Simulation summary

When Ba4Sr4Si3Ge [P-43m] is calculated with HSE06 hybrid DFT, the energy of mixing from BaSrSi and BaSrGe in the F-43m structure is 0.081 meV/atom.
When Ba4Sr4SiGe3 [No. 215] is calculated with HSE06 hybrid DFT, the energy of mixing from BaSrSi and BaSrGe in the F-43m structure is 0.063 meV/atom.